{"compound": "tetragonal GaIn3Te4", "space_group": "I-42m", "system": "(100) surface plane", "method": "r²SCAN+rVV10", "surface formation energy [J/m²]": 0.30}
{"compound": "trigonal HgPo3Pt2", "space_group": "P-3m1", "method": "vdW-DF3-opt2", "atomic volume [Å³/atom]": 26.8}
{"compound": "LaMgCu2", "space_group": "P63/mmc", "system": "compare: mixture", "method": "RPBE", "E_g (RPBE) [eV]": 0.00}
{"compound": "monoclinic Fe2O7Ti2", "space_group": "C2/m", "method": "HSE06 hybrid DFT", "maximum local moment m_max [μ_B]": 3.98, "μ_0M_s [T]": 0.00, "lowest energy among non-FM spin configurations, referenced to FM [meV per magnetic atom]": -42}
{"compound": "BaLaCuSe3", "space_group": "Pnma", "method": "r2SCAN meta-GGA", "magnetization M [μB/atom]": 0.00}
{"compound": "hexagonal In2Nb3S2Se4", "space_group": "P-6m2", "method": "r²SCAN+rVV10", "ρ_calc [g/cm3]": 6.16, "energy above the convex hull of competing phases [meV atom⁻¹]": 55, "cohesive energy [eV per atom]": 4.79, "DOS at E_F [per eV per atom]": 0.31}
{"compound": "Sc2Ni2Ge3", "space_group": "Cmcm", "method": "phonons alone in r²SCAN, at 300 K", "electron MFP at room temperature from r²SCAN [nm]": 5.2}
{"compound": "RaRhP", "space_group": "P213", "method": "r²SCAN, from the Fermi surface", "average plasma frequency [eV]": 2.26}